DFT results

| Compound | Space group | Functional | Result |
|---|---|---|---|
| La4Rh3Au (110) | Pmm2 | r2SCAN meta-GGA | specific surface energy 0.85 J/m2 |
| delafossite CuAlO2 | R-3m | PBEsol, with HSE06's band energies | acoustic phonon contribution to electron resistivity (to the nearest 5%) 15 %; electron momentum scattering time 59 fs; electron mobility μe along the most favorable axis, from full electron–phonon matrix elements 240 cm² V⁻¹ s⁻¹; absolute value of the Seebeck coefficient S at n = 10¹⁸ cm⁻³ (n-type, same model) 410 μV/K; HSE06 electron DOS effective mass 0.80 m0; ab-plane electron mobility μe for tetragonal, trigonal or hexagonal symmetry 100 cm² V⁻¹ s⁻¹ |